Na2LiRhCl6 (R3)
functional: r²SCAN
E_f: -1.59 eV atom⁻¹

Sc3Rh2 (P-3m1)
functional: GGA-PBEsol
E_f: -0.74 eV atom⁻¹

IrRhAl2 (Fm-3m)
functional: RPA@r2SCAN
E_f: -1.06 eV atom⁻¹

InSBr (P3m1)
functional: HSE06+D3(BJ)
remark: doubtful: it includes the strain energy of another functional's geometry
E_f: -0.96 eV atom⁻¹

Cu2Si (Immm)
functional: vdW-DF-cx
E_f: -0.04 eV atom⁻¹

Al4Sb3Se (Pmm2)
functional: HSE
E_f: -0.15 eV atom⁻¹

Cd3ZnTe4 (P3m1)
functional: GGA-PBEsol
E_f: -0.37 eV atom⁻¹

NaLiMgS2 (P3m1)
functional: PET-OMat-S (machine-learned potential)
E_f: -1.33 eV atom⁻¹

BiAsS3 (Pmn2_1)
functional: PET-OMAD-S+D3(BJ) (machine-learned potential)
E_f: -0.35 eV atom⁻¹

1T-MnO2
functional: rVV10
E_f: -1.80 eV atom⁻¹
measured: MnO2 (β, P42/mnm): formation enthalpy = -520 kJ/mol, or -1.796 eV/atom (298.15 K)

RbSrBiBr6 (P312)
functional: r²SCAN
E_f: -1.75 eV atom⁻¹

TiSnS3Se (C2/m)
functional: HSE
E_f: -0.85 eV atom⁻¹